DFT results

| Crystal | Space group | Case | Method | Remark | Result |
|---|---|---|---|---|---|
| beta-silicon nitride | P63/m, No. 176 | O_i–Mg_Si, charge -2, atom: O with 1 N at 1.51 Å and 1 Mg at 2.04 Å, part of the defect | HSE06 ΔSCF on r2SCAN geometries | such values missed their lab check | O 1s core-level shift with respect to O_N in the +1 charge state -4.77 eV |
| amorphous InGaZnO4 | - | O atom (neighbours Ga at 2.03 Å (which has 5 O), Zn at 2.06 Å (4 O), In at 2.09 Å (5 O), In at 2.32 Å (6 O); 2.78 Å from the defect) at an O vacancy holding one H (charge +1; as H on metal; the missing O was bonded to 1 In, 1 Ga and 2 Zn; nearest metals Ga at 1.9 Å, In at 2.3 Å, Zn at 2.6 Å, Zn at 3.1 Å and In at 3.6 Å) | r2SCAN ΔSCF | not checked against measurements; a learned potential made the glass; includes a lasting rearrangement of the glass; without the cell's charged background, about 0.2 eV higher per unit of positive charge | EB(O 1s) − ⟨EB(O 1s, defect-free film)⟩ 0.07 eV |
| zinc oxide (ZnO) | - | V_O–Sn_Zn, charge +2, atom: O with 3 Zn at 2.03 to 2.04 Å and 1 Sn at 2.06 Å, 2.1 Å from the defect | HSE06 ΔSCF on r2SCAN geometries | such values missed their lab check | binding-energy shift of the O 1s photoemission peak from its position in the defect-free material 1.22 eV |
| HfSiO4 | I41/amd | interstitial H, charge +1, atom: O with 1 H at 1.00 Å, 1 Si at 1.71 Å and 2 Hf at 2.29 to 2.48 Å, 1.0 Å from the defect | HSE06 ΔSCF on r2SCAN geometries | such values missed their lab check | binding-energy shift of the O 1s photoemission peak from its position in the defect-free material 2.83 eV |
| amorphous ZrO2 on amorphous Al2O3 | - | O atom (bonded to 2 Al at 1.74 to 1.77 Å with an angle of 112°; 4.7 Å into the amorphous Al2O3 from the interface) in a stack | PBEsol ΔSCF on HSE06 geometries | atoms' shifts narrowly missed their lab check; one small model of the interface; includes this model's interface dipole | O 1s core-level shift with respect to the mean binding energy in the a-ZrO2 interior 0.34 eV; initial-state contribution to the O 1s core-level shift relative to the mean line inside the amorphous ZrO2 -0.63 eV; final-state part of the O 1s CLS (vs. a-ZrO2 interior mean) 0.97 eV |
| Al2SiO5/GaN(0001) interface | - | O atom (bonded to 3 Al at 1.78 to 1.81 Å; 5.2 Å into the amorphous Al2SiO5 from the interface at the N face (000-1) of GaN) in a stack | HSE06 ΔSCF | atoms' shifts narrowly missed their lab check; one small model of the interface | O 1s core-level shift with respect to the mean binding energy in the a-Al2SiO5 interior -0.09 eV |
| amorphous indium gallium oxide with an atomic In:Ga ratio of 1:5 | - | O atom (neighbours Ga at 1.81 Å (which has 4 O), Ga at 1.85 Å (4 O), Ga at 1.97 Å (5 O)), non-defective cell, melt-quench realization 1 | LAK ΔSCF on r2SCAN geometries | not checked against measurements; a learned potential made the glass | EB(O 1s) − ⟨EB(O 1s, defect-free film)⟩ 0.32 eV |
| α-cristobalite SiO2(101) surface with 4.9 single silanol groups per nm² | - | O atom (in C4H10AlO4; bonded to O and C; accepting an H bond from O) of the adsorbed product of the step O-AlMe(OiPr)* + O3 → O-Al(OiPr)(CH2-OOOH)* (earlier: AlMe2(OiPr) monomer binds at O-H and loses Me as CH4), coverage = 0.61/nm2 | PBEsol ΔSCF on r2SCAN+rVV10 geometries | not checked against measurements; the product may have lower forms | chemical shift ΔEb of the oxygen 1s binding energy relative to oxygen bonded to oxygen in O3 vapour -1.66 eV |
| ordered Hf0.5Zr0.5O2 | Pc, No. 7 | S_O defect, polar orthorhombic phase, Hf and Zr in alternate (001) planes, charge 0, on the O site with 2 Hf at 2.04 to 2.14 Å and 1 Zr at 2.17 Å, atom: O with 2 Hf at 2.07 to 2.14 Å and 2 Zr at 2.20 to 2.29 Å, 4.2 Å from the defect | r2SCAN ΔSCF | such values missed their lab check | O 1s core-level shift relative to the same site in the perfect crystal 0.23 eV; O 1s core-level shift with respect to the site-averaged pristine bulk value 0.44 eV; initial-state term of ΔEB(O 1s) (defective minus perfect crystal, same site) 0.21 eV; final-state relaxation contribution to the O 1s BE shift from the perfect-lattice value at the same site 0.02 eV |
| amorphous indium zinc oxide with an atomic In:Zn ratio of 1:1 | - | O atom (of a hydroxyl; neighbours Zn at 2.05 Å (which has 4 O), In at 2.11 Å (4 O); H at 0.977 Å; 0.98 Å from the defect) at an O vacancy holding two H (charge +2; as one H on metal and a hydroxyl; the missing O was bonded to 4 In; nearest metals In at 1.9 Å, In at 2.2 Å, In at 2.3 Å, In at 2.3 Å and Zn at 3.5 Å) | r2SCAN ΔSCF | a learned potential made the glass; without the cell's charged background, about 0.2 eV higher per unit of positive charge | EB(O 1s) − ⟨EB(O 1s, defect-free film)⟩ 1.88 eV |
| all-amorphous Al2O3-on-InGa3Zn2O8 stack | - | O atom (bonded to 1 W at 1.88 Å, 1 Ga at 1.94 Å and 1 Zn at 1.96 Å; bonded to the added W; 1.8 Å into the amorphous InGa3Zn2O8 from the interface) at W on Ga's site with added H (charge +4; 2.8 Å into the amorphous InGa3Zn2O8 from the interface) in a stack | r2SCAN ΔSCF on HSE06 geometries | atoms' shifts narrowly missed their lab check; one small model of the interface; includes a wider rearrangement of the stack; a lower structure may be missing | EB(O 1s, with defect) − EB(O 1s, same atom without defect) 1.51 eV |
| 4H-SiC(0001) slab with one H atom bonded to each top-layer Si atom | - | O atom (in H3O4Ru; bonded to H and Ru, and to Si of the surface; O-Ru 2.14 Å, O-surface Si 1.76 Å; one of 2 alike) of reacted RuO4 (split into ORu (on C and Si) and 3 × OH (with H from the slab, on Si)), coverage = 1.02/nm2 | PBEsol ΔSCF on r2SCAN+rVV10 geometries | not checked against measurements; other products may be lower | ΔBE(O 1s) vs. O bonded to Ru in RuO4(g) -2.38 eV |
| amorphous Al2O3 on amorphous InGaZnO4 | - | O atom (bonded to 1 Ga at 1.92 Å, 2 Zn at 1.99 to 2.17 Å and 1 In at 2.29 Å; 2.4 Å from the defect's centre; 5.0 Å into the amorphous InGaZnO4 from the interface) at an O vacancy (charge +2; 6.4 Å into the amorphous InGaZnO4 from the interface) in a stack | r2SCAN ΔSCF on HSE06 geometries | atoms' shifts narrowly missed their lab check; one small model of the interface; includes a wider rearrangement of the stack; atoms move off their sites; the defect has rebonded away from its first site | O 1s core-level shift with respect to the mean binding energy in the interior of a-InGaZnO4 without the defect 0.73 eV |
| amorphous HfO2 on amorphous Al2O3 | - | O atom (bonded to 1 Al at 1.83 Å and 2 Hf at 2.09 to 2.13 Å; 2.8 Å from the defect's centre; 1.7 Å into the amorphous HfO2 from the interface) at an O vacancy (charge 0; 3.1 Å into the amorphous HfO2 from the interface) in a stack | r2SCAN ΔSCF on HSE06 geometries | atoms' shifts narrowly missed their lab check; one small model of the interface | O 1s core-level shift with respect to the mean binding energy in the interior of a-HfO2 without the defect 0.56 eV |
| amorphous indium gallium oxide with an atomic In:Ga ratio of 1:1 | - | O atom (neighbours Ga at 1.86 Å (which has 4 O), In at 2.12 Å (5 O), In at 2.24 Å (6 O), In at 2.59 Å (6 O)), non-defective cell, melt-quench realization 2 | HSE06 ΔSCF on r2SCAN geometries | not checked against measurements; a learned potential made the glass | EB(O 1s) − ⟨EB(O 1s, defect-free film)⟩ 0.14 eV |
| amorphous indium gallium zinc oxide with an atomic ratio of In:Ga:Zn = 10:1:1 | - | O atom (neighbours In at 2.03 Å (which has 6 O), In at 2.04 Å (6 O), In at 2.05 Å (6 O); 3.25 Å from the defect) at interstitial H (charge -1; as H on metal; nearest metals In at 1.8 Å, In at 2.1 Å, Ga at 2.9 Å, In at 3.6 Å and In at 3.7 Å) | r2SCAN ΔSCF | not checked against measurements; a learned potential made the glass; usually not the lowest form at this charge; without the cell's charged background, about 0.2 eV higher per unit of positive charge | EB(O 1s) − ⟨EB(O 1s, defect-free film)⟩ -0.83 eV |
| HfO2/SiO2/Si(001) | - | O atom (bonded to 1 Si at 1.61 Å and 1 Hf at 1.89 Å with an angle of 133°; 1.8 Å into the amorphous HfO2 from the SiO2/HfO2 interface nearest the channel's lower face) in a stack | r2SCAN ΔSCF on HSE06 geometries | atoms' shifts narrowly missed their lab check; one small model of the interface; includes this model's interface dipole | O 1s BE shift (vs. mean line inside the a-SiO2 on top of the channel) -0.73 eV |
| amorphous Al2O3 on amorphous In3GaZn2O8 | - | O atom (bonded to 2 Al at 1.71 to 1.73 Å and 1 In at 2.24 Å; 0.6 Å into the amorphous In3GaZn2O8 from the interface) in a stack | PBEsol ΔSCF on HSE06 geometries | atoms' shifts narrowly missed their lab check; one small model of the interface | O 1s core-level shift with respect to the mean binding energy in the a-In3GaZn2O8 interior 0.19 eV; initial-state contribution to the O 1s core-level shift relative to the mean line inside the amorphous In3GaZn2O8 -0.86 eV; final-state part of the O 1s CLS (vs. a-In3GaZn2O8 interior mean) 1.05 eV |
| amorphous Al2O3 film with Mo(110) top and bottom electrodes and 6.2 × 10¹⁴ cm⁻² of extra oxygen | - | O atom (bonded to 3 Al at 1.73 to 1.95 Å; 3.4 Å into the amorphous Al2O3 from the electrode's outer plane) in a stack | LAK ΔSCF on r2SCAN geometries | atoms' shifts narrowly missed their lab check; one small model of the interface; the stack has a lower, rebuilt form; the shift's zero is unsure by a few tenths of an eV | O 1s core-level shift with respect to the mean binding energy in a-Al2O3 3–5.5 Å from the metal -0.43 eV |
| clean Ru(0001) surface | - | O atom (bonded to O, and to 2 Ru of the surface) of intact adsorbed O2, coverage = 0.99/nm2 | RPBE ΔSCF on r2SCAN+rVV10 geometries | not checked against measurements; at best metastable, as a reacted form is lower | shift in O 1s core ionisation energy (binding energy plus adsorbate-free surface work function) relative to oxygen attached to 2 H in H2O gas -3.91 eV |
| Si2N2O | Cmc21 | O on N's site, charge -1, atom: O with 2 Si at 1.59 to 1.70 Å, part of the defect | r2SCAN ΔSCF | such values missed their lab check | binding-energy shift of the O 1s photoemission peak from its position in the defect-free material -1.88 eV; initial-state contribution to the O 1s core-level shift relative to the perfect crystal -1.70 eV; final-state contribution to the O 1s core-level shift relative to the perfect crystal -0.18 eV |
| rhombohedral perovskite lanthanum aluminate | - | V_O defect, charge 0, atom: O with 2 Al at 1.90 to 1.92 Å and 4 La at 2.55 to 2.80 Å, 2.7 Å from the defect | r2SCAN ΔSCF | such values missed their lab check | binding-energy shift of the O 1s photoemission peak from its position in the defect-free material 0.02 eV; initial-state contribution to the O 1s core-level shift relative to the perfect crystal 0.17 eV; final-state contribution to the O 1s core-level shift relative to the perfect crystal -0.15 eV |
| amorphous indium gallium zinc oxide with an atomic ratio of In:Ga:Zn = 2:3:1 | - | O atom (neighbours Ga at 1.79 Å (which has 4 O), Zn at 1.91 Å (4 O), In at 2.16 Å (4 O); 3.14 Å from the defect) at an O vacancy holding one H (charge -1; as H on metal; the missing O was bonded to 1 In and 2 Ga; nearest metals Ga at 1.8 Å, Ga at 1.8 Å, In at 2.1 Å, Ga at 3.6 Å and Ga at 3.6 Å) | HSE06 ΔSCF on r2SCAN geometries | not checked against measurements; a learned potential made the glass; it may ionize in a larger cell; metals trap two of the electrons, and in HSE06 such forms are almost never as stable as charge +1; without the cell's charged background, about 0.2 eV higher per unit of positive charge | EB(O 1s) − ⟨EB(O 1s, defect-free film)⟩ -0.66 eV |
| baddeleyite-type hafnium oxide | - | C_O defect, charge -2, on the O site with 4 Hf at 2.14 to 2.25 Å, atom: O with 3 Hf at 1.99 to 2.17 Å, 2.6 Å from the defect | PBEsol ΔSCF on r2SCAN geometries | such values missed their lab check | O 1s core-level shift relative to the same site in the perfect crystal -0.72 eV; O 1s core-level shift with respect to the site-averaged pristine bulk value -0.96 eV |